Calculated properties

crystal & case & method & remark & Arrhenius parameter E$_a$ of molecular desorption at 250 °C [eV] & log10 of the pre-exponential factor for molecular desorption in s⁻¹ at 250 °C & base-10 logarithm of the rate constant for desorption of the intact molecule in s⁻¹ at 150 °C & base-10 logarithm of the rate constant for desorption of the intact molecule in s⁻¹ at 250 °C & base-10 logarithm of the rate constant for desorption of the intact molecule in s⁻¹ at 350 °C \\
\hline
amorphous HfO$_2$ with 6.7 OH/nm² & tris(methylcyclopentadienyl)yttrium adsorbed on a full inhibitor layer of aniline (bound by aniline + OH* → C6H6N* + H2O; 4.2 per nm²), less one molecule per cell,, 1.19 nm² cell & transition-state theory on r²SCAN+rVV10 & not checked against measurements; one patch of a glass that a learned potential made; with estimated vibrations & 0.87 & 18.2 & 7.8 & 9.8 & 11.1 \\